First-principles data

transition-state theory with Eckart tunneling on ωB97M-V//ωB97X-D3(BJ) gives the gas-phase formation of SiCl<sub>3</sub>OC(CH<sub>3</sub>)(O) and H<sub>2</sub> from SiHCl<sub>3</sub> and CH<sub>3</sub>C(O)OH by protonolysis (remark: this method missed its lab check on rates) a log10 of the rate constant in cm³ molecule⁻¹ s⁻¹ (100 °C, high-pressure limit) of -26.5, a log10 of the rate constant in cm³ molecule⁻¹ s⁻¹ (200 °C, high-pressure limit) of -24.1, a log10 of the rate constant in cm³ molecule⁻¹ s⁻¹ (300 °C, high-pressure limit) of -22.6 and a log10 of the rate constant in cm³ molecule⁻¹ s⁻¹ (400 °C, high-pressure limit) of -21.4.
transition-state theory with Eckart tunneling on r2SCAN-D4//ωB97X-D3(BJ) predicts that the gas-phase protolysis Nb(OH)Cl4 + H2O → Nb(OH)2Cl3 + HCl (remark: the same calculation in ωB97M-V missed its lab check on rates) has a log10 of the rate constant in cm³ molecule⁻¹ s⁻¹ (100 °C, high-pressure limit) of -13.6, a log10 of the rate constant in cm³ molecule⁻¹ s⁻¹ (200 °C, high-pressure limit) of -13.6, a log10 of the rate constant in cm³ molecule⁻¹ s⁻¹ (300 °C, high-pressure limit) of -13.5 and a log10 of the rate constant in cm³ molecule⁻¹ s⁻¹ (400 °C, high-pressure limit) of -13.5.
transition-state theory with Eckart tunneling on r2SCAN-D4//ωB97X-D3(BJ) predicts that the abstraction Ti(CH<sub>3</sub>)Cl<sub>3</sub>(g) + Cl(g) → Ti(CH<sub>2</sub>)Cl<sub>3</sub>(g) + HCl(g) (remark: not checked against measurements) has a log10 of the rate constant in cm³ molecule⁻¹ s⁻¹ (100 °C, high-pressure limit) of -9.4, a log10 of the rate constant in cm³ molecule⁻¹ s⁻¹ (200 °C, high-pressure limit) of -9.4, a log10 of the rate constant in cm³ molecule⁻¹ s⁻¹ (300 °C, high-pressure limit) of -9.4 and a log10 of the rate constant in cm³ molecule⁻¹ s⁻¹ (400 °C, high-pressure limit) of -9.5.
transition-state theory with Eckart tunneling on PBE0-D3(BJ)//ωB97X-D3(BJ) gives the gas-phase formation of Co(SiCl<sub>3</sub>)(CO)<sub>3</sub> and SiCl<sub>3</sub>CH<sub>2</sub>CHCH<sub>2</sub> from Co(CH<sub>2</sub>CHCH<sub>2</sub>)(CO)<sub>3</sub> and Si<sub>2</sub>Cl<sub>6</sub> by silylation (remark: not checked against measurements; part of the path wasn't followed, so the barrier may be higher) a log10 of the rate constant in cm³ molecule⁻¹ s⁻¹ (100 °C, high-pressure limit) of -39.9, a log10 of the rate constant in cm³ molecule⁻¹ s⁻¹ (200 °C, high-pressure limit) of -34.9, a log10 of the rate constant in cm³ molecule⁻¹ s⁻¹ (300 °C, high-pressure limit) of -31.6 and a log10 of the rate constant in cm³ molecule⁻¹ s⁻¹ (400 °C, high-pressure limit) of -29.2.
transition-state theory with Eckart tunneling on r2SCAN-D4//ωB97X-D3(BJ) gives the abstraction reaction SnCl<sub>2</sub> + GeH<sub>3</sub> → SnCl + GeH<sub>3</sub>Cl in the gas phase (remark: overstated, as the saddle lies below the reactants) a log10 of the rate constant in cm³ molecule⁻¹ s⁻¹ (100 °C, high-pressure limit) of -11.7, a log10 of the rate constant in cm³ molecule⁻¹ s⁻¹ (200 °C, high-pressure limit) of -12.1, a log10 of the rate constant in cm³ molecule⁻¹ s⁻¹ (300 °C, high-pressure limit) of -12.3 and a log10 of the rate constant in cm³ molecule⁻¹ s⁻¹ (400 °C, high-pressure limit) of -12.5.
transition-state theory with Eckart tunneling on PW6B95-D3(BJ)//ωB97X-D3(BJ) predicts that the gas-phase reaction Hf(MeCp)2(CH3)2 + cyclo[OSiH2OSiH2] → Hf(OSiH2OSiH2(cyclo[C(CH3)CHCHCHCH]))(MeCp)(CH3)2 (second reactant: a molecular model of a siloxane ring of two Si; surface modeled: silica) (remark: not checked against measurements; part of the path wasn't followed, so the barrier may be higher) has a log10 of the rate constant in cm³ molecule⁻¹ s⁻¹ (100 °C, high-pressure limit) of -27.1, a log10 of the rate constant in cm³ molecule⁻¹ s⁻¹ (200 °C, high-pressure limit) of -24.6, a log10 of the rate constant in cm³ molecule⁻¹ s⁻¹ (300 °C, high-pressure limit) of -23.0 and a log10 of the rate constant in cm³ molecule⁻¹ s⁻¹ (400 °C, high-pressure limit) of -21.8.
transition-state theory with Eckart tunneling on CCSD(T)//ωB97X-D3(BJ) predicts that the gas-phase ligand exchange SiH2ClCH3 + Al(CH3)3 → SiH2(CH3)2 + Al(CH3)2Cl (remark: not checked against measurements) has a log10 of the rate constant in cm³ molecule⁻¹ s⁻¹ (100 °C, high-pressure limit) of -27.6, a log10 of the rate constant in cm³ molecule⁻¹ s⁻¹ (200 °C, high-pressure limit) of -25.0, a log10 of the rate constant in cm³ molecule⁻¹ s⁻¹ (300 °C, high-pressure limit) of -23.2 and a log10 of the rate constant in cm³ molecule⁻¹ s⁻¹ (400 °C, high-pressure limit) of -21.9.
transition-state theory with Eckart tunneling on ωB97M-V//ωB97X-D3(BJ) predicts that the gas-phase formation of CH<sub>3</sub>Si(CH<sub>3</sub>)<sub>2</sub>PH<sub>2</sub> and H<sub>2</sub> from SiH(CH<sub>3</sub>)<sub>3</sub> and PH<sub>3</sub> by protonolysis (remark: this method missed its lab check on rates) has a log10 of the rate constant in cm³ molecule⁻¹ s⁻¹ (100 °C, high-pressure limit) of -48.7, a log10 of the rate constant in cm³ molecule⁻¹ s⁻¹ (200 °C, high-pressure limit) of -41.5, a log10 of the rate constant in cm³ molecule⁻¹ s⁻¹ (300 °C, high-pressure limit) of -36.6 and a log10 of the rate constant in cm³ molecule⁻¹ s⁻¹ (400 °C, high-pressure limit) of -33.0.
transition-state theory with Eckart tunneling on PBE0-D3(BJ)//ωB97X-D3(BJ) gives the gas-phase protonolysis MoO2I2 + (CH3)2NNH2 → MoO2(CH3N(CH3)NH)I + HI (remark: the same calculation in ωB97M-V missed its lab check on rates) a log10 of the rate constant in cm³ molecule⁻¹ s⁻¹ (100 °C, high-pressure limit) of -16.2, a log10 of the rate constant in cm³ molecule⁻¹ s⁻¹ (200 °C, high-pressure limit) of -16.2, a log10 of the rate constant in cm³ molecule⁻¹ s⁻¹ (300 °C, high-pressure limit) of -16.2 and a log10 of the rate constant in cm³ molecule⁻¹ s⁻¹ (400 °C, high-pressure limit) of -16.1.
transition-state theory with Eckart tunneling on r2SCAN-D4//ωB97X-D3(BJ) gives the gas-phase silylation SiH2I2 + Si2Cl6 → SiH2ISiCl3 + SiCl3I (remark: not checked against measurements; a lower saddle may exist) a log10 of the rate constant in cm³ molecule⁻¹ s⁻¹ (100 °C, high-pressure limit) of -56.5, a log10 of the rate constant in cm³ molecule⁻¹ s⁻¹ (200 °C, high-pressure limit) of -47.8, a log10 of the rate constant in cm³ molecule⁻¹ s⁻¹ (300 °C, high-pressure limit) of -42.1 and a log10 of the rate constant in cm³ molecule⁻¹ s⁻¹ (400 °C, high-pressure limit) of -38.1.
transition-state theory with Eckart tunneling on PBE0-D3(BJ)//ωB97X-D3(BJ) predicts that the gas-phase reaction Hf(CH3O)(MeCp)2(CH3) + SiH(NH2)3 → HfH(MeCp)2(CH3) + Si(NH2)3(OCH3) (second reactant: a molecular model of a hydride on nitride; surface modeled: silicon nitride) (remark: not checked against measurements; part of the path wasn't followed, so the barrier may be higher) has a log10 of the rate constant in cm³ molecule⁻¹ s⁻¹ (100 °C, high-pressure limit) of -19.7, a log10 of the rate constant in cm³ molecule⁻¹ s⁻¹ (200 °C, high-pressure limit) of -19.1, a log10 of the rate constant in cm³ molecule⁻¹ s⁻¹ (300 °C, high-pressure limit) of -18.7 and a log10 of the rate constant in cm³ molecule⁻¹ s⁻¹ (400 °C, high-pressure limit) of -18.3.
transition-state theory with Eckart tunneling on CCSD(T)//ωB97X-D3(BJ) gives the gas-phase protolysis W(NH2)Cl5 + NH3 → W(NH2)2Cl4 + HCl (remark: the same calculation in ωB97M-V missed its lab check on rates; its basis overbinds saddles with such heavy atoms, so the barrier is probably too low) a log10 of the rate constant in cm³ molecule⁻¹ s⁻¹ (100 °C, high-pressure limit) of -19.7, a log10 of the rate constant in cm³ molecule⁻¹ s⁻¹ (200 °C, high-pressure limit) of -18.6, a log10 of the rate constant in cm³ molecule⁻¹ s⁻¹ (300 °C, high-pressure limit) of -17.8 and a log10 of the rate constant in cm³ molecule⁻¹ s⁻¹ (400 °C, high-pressure limit) of -17.2.
transition-state theory with Eckart tunneling on ωB97M-V//ωB97X-D3(BJ) predicts that the gas-phase silylation Ti(CH3)Cl3 + Si2Cl6 → Ti(SiCl3)(CH3)Cl2 + SiCl4 (remark: not checked against measurements) has a log10 of the rate constant in cm³ molecule⁻¹ s⁻¹ (100 °C, high-pressure limit) of -45.4, a log10 of the rate constant in cm³ molecule⁻¹ s⁻¹ (200 °C, high-pressure limit) of -39.2, a log10 of the rate constant in cm³ molecule⁻¹ s⁻¹ (300 °C, high-pressure limit) of -35.1 and a log10 of the rate constant in cm³ molecule⁻¹ s⁻¹ (400 °C, high-pressure limit) of -32.2.
transition-state theory with Eckart tunneling on PW6B95-D3(BJ)//ωB97X-D3(BJ) gives the gas-phase formation of MoBrF<sub>5</sub> and HF from MoF<sub>6</sub> and HBr by protonolysis (remark: the same calculation in ωB97M-V missed its lab check on rates; part of the path wasn't followed, so the barrier may be higher) a log10 of the rate constant in cm³ molecule⁻¹ s⁻¹ (100 °C, high-pressure limit) of -25.5, a log10 of the rate constant in cm³ molecule⁻¹ s⁻¹ (200 °C, high-pressure limit) of -22.8, a log10 of the rate constant in cm³ molecule⁻¹ s⁻¹ (300 °C, high-pressure limit) of -21.0 and a log10 of the rate constant in cm³ molecule⁻¹ s⁻¹ (400 °C, high-pressure limit) of -19.7.
transition-state theory with Eckart tunneling on ωB97M-V//ωB97X-D3(BJ) (ωB97X-V for some structures) gives the gas-phase silylation Ni(tmeda)Cl2 + SiHCl3 → Ni(SiCl3)(tmeda)Cl + HCl (tmeda: tetramethylethylenediamine) (remark: not checked against measurements) a log10 of the rate constant in cm³ molecule⁻¹ s⁻¹ (100 °C, high-pressure limit) of -33.6, a log10 of the rate constant in cm³ molecule⁻¹ s⁻¹ (200 °C, high-pressure limit) of -29.8, a log10 of the rate constant in cm³ molecule⁻¹ s⁻¹ (300 °C, high-pressure limit) of -27.3 and a log10 of the rate constant in cm³ molecule⁻¹ s⁻¹ (400 °C, high-pressure limit) of -25.5.
transition-state theory with Eckart tunneling on CCSD(T)//ωB97X-D3(BJ) predicts that the gas-phase protolysis Si(CH3)4 + CH3OH → Si(CH3)3(OCH3) + CH4 (remark: the same calculation in ωB97M-V missed its lab check on rates) has a log10 of the rate constant in cm³ molecule⁻¹ s⁻¹ (100 °C, high-pressure limit) of -40.4, a log10 of the rate constant in cm³ molecule⁻¹ s⁻¹ (200 °C, high-pressure limit) of -34.8, a log10 of the rate constant in cm³ molecule⁻¹ s⁻¹ (300 °C, high-pressure limit) of -31.1 and a log10 of the rate constant in cm³ molecule⁻¹ s⁻¹ (400 °C, high-pressure limit) of -28.5.